Simulation summary

cubic Ni3Si (No. 221), -1% (110) biaxial strain / MS2 / D(E) averaged from about 0.2 eV below to about 0.2 eV above E_F: 0.543 states/eV per atom / mean Fermi speed: 1.695 10⁵ m/s / elastic strain energy: 2.918 meV atom⁻¹ / average in-plane normal stress (+ tensile, − compressive): -4.775 GPa
TiCo5Al4 (P4/mmm) / LDA / D(E) averaged from about 0.2 eV below to about 0.2 eV above E_F: 0.657 states/eV per atom / maximum site-projected spin moment: 0.000 Bohr magnetons
orthorhombic Mo3CAs (No. 63) / N12 / D(E) averaged from about 0.2 eV below to about 0.2 eV above E_F: 0.734 states/eV per atom
cubic Nb2MoAl (No. 225) / PBEsol / D(E) averaged from about 0.2 eV below to about 0.2 eV above E_F: 1.075 states/eV per atom / mean Fermi speed: 3.035 10⁵ m/s / single-crystal elastic constant C11: 182.8 GPa / single-crystal elastic constant C12: 195.3 GPa / single-crystal elastic constant C44: 70.08 GPa